Simulation summary

La2Ni2Ga [C2/c], Zn substituting for Ga, 1 in 6 / r²SCAN / density of states within about 0.4 eV of the Fermi level 0.696 states/eV per atom
Ga1 Hf2 Zn3 [#69], In_Zn (site 2 of 2), 1-in-18 replacement / r²SCAN / density of states within about 0.4 eV of the Fermi level 0.375 states/eV per atom
Mg1 Rh4 Sr1 [#216] / BLYP / density of states within about 0.4 eV of the Fermi level 1.102 states/eV per atom
C2 Ge2 Pb1 Si3 [#42] / TASK / density of states within about 0.4 eV of the Fermi level 0.242 states/eV per atom
As1 Ga2 In2 N3 [#160], Va_N[0] (next to 1 Ga and 3 In), 32-atom host supercell / r²SCAN / density of states within about 0.4 eV of the Fermi level 0.124 states/eV per atom
Ag2 Au1 [#141] / HSE / density of states within about 0.4 eV of the Fermi level 0.256 states/eV per atom
Al3 Ba1 Cu2 [#63], Zn_Cu, 1-in-8 replacement / GGA-PBEsol / density of states within about 0.4 eV of the Fermi level 0.277 states/eV per atom
B1 Ga1 Nb2 [#194] / optB88-vdW / density of states within about 0.4 eV of the Fermi level 0.320 states/eV per atom